compound  space group  case  method  remark  result
triclinic BrCl3OW  P1  -  rev-vdW-DF2  doubtful  hole mass (harmonic mean over directions) 1.579 m_e
orthorhombic BaI2MgS2Sr  Cmcm  -  vdW-DF-cx  -  hole mass (harmonic mean over directions) 0.809 m_e
orthorhombic BeCu2S4Si  Aem2  -  GGA-PBEsol  doubtful  hole mass (harmonic mean over directions) 0.988 m_e
cubic Kr  Fm-3m  -  LDA  doubtful  hole mass (harmonic mean over directions) 2.727 m_e
orthorhombic ClGeH3  Cmc21  biaxial ε_∥ = -1%, (001) plane  HSE06+D3  doubtful  hole mass (harmonic mean over directions) 1.595 m_e
tetragonal Al2Be8CoIr  P-4m2  -1% [100] uniaxial strain  r²SCAN  -  hole mass (harmonic mean over directions) 0.293 m_e; energy relative to the unstrained cell 1.185 meV/atom; uniaxial stress, positive in tension -4.133 GPa
CS2  P42/mnm  at 2 GPa  LDA+SOC  doubtful  hole mass (harmonic mean over directions) 0.745 m_e
orthorhombic Al2AsSb  Aem2  -  GGA-PBEsol  doubtful  hole mass (harmonic mean over directions) 0.360 m_e